Calculated properties

one-shot HSE06 on r2SCAN+rVV10 orbitals and geometries run on unsupported 12-cation-layer Hf0.5Zr0.5O2 (101) slab cleaved from the monoclinic P21/c phase, Hf/Zr/Hf/Zr plane sequence, bare faces (remark: not checked against measurements) finished: specific surface energy (mean of both faces) = 1.6 J/m2, relative energy ΔE referenced to monoclinic P21/c bulk = 349.3 meV per cation
r2SCAN+rVV10 run on a free-standing (100) film of 8 cation layers cut from tetragonal (P42/nmc) HfO2, indexed on a 3.6 × 3.6 × 5.2 Å cell, with 3 HCl taken up on each face per 37 Å² cell (remark: not checked against measurements) finished: specific surface energy (mean of both faces, relative to the crystal and free HCl at 0 K) = -0.3 J/m2, ΔE vs. bulk m-phase (P21/c) and free HCl at 0 K = 42.4 meV per cation, E(parent bulk) − E(monoclinic P21/c bulk) = 127.8 meV per cation
r2SCAN on r2SCAN+rVV10 geometries run on a free-standing (001) film of 7 cation layers cut from monoclinic (P21/c) ZrO2, bare (remark: not checked against measurements) finished: specific surface energy (mean of both faces) = 1.6 J/m2, relative energy ΔE referenced to monoclinic P21/c bulk = 379.1 meV per cation, absolute vacuum-level difference between the two surfaces = 0.02 eV
HSE06 on r2SCAN+rVV10 geometries run on substrate-free ultrathin film of anatase-type TiO2 (parent space group I41/amd, (101) orientation, 5 cation layers), before adsorption (remark: not checked against measurements) finished: specific surface energy (mean of both faces) = 0.6 J/m2, absolute vacuum-level difference between the two surfaces = 0.01 eV
HSE06 on r2SCAN+rVV10 geometries run on isolated slab of 2 cation layers cleaved from bulk Fm-3m fluorite CeO2 parallel to (111), before adsorption (remark: not checked against measurements) finished: specific surface energy (mean of both faces) = 0.8 J/m2, energy relative to the bulk cubic (fluorite, Fm-3m) phase = 642.1 meV per cation, absolute vacuum-level difference between the two surfaces = 0.00 eV
rev-vdW-DF2 run on AlMo3 (space group Pm-3n), (211) surface plane, outer planes as cut: Mo2/Mo2/Al2Mo2/Mo2 at depths of 0.0/1.0/1.5/2.0 Å (remark: not checked against measurements) finished: specific surface energy (at mid-range chemical potentials) = 3.5 J/m2, specific surface energy (Al-poor limit) = 3.4 J/m2, specific surface energy (Al-rich limit) = 3.5 J/m2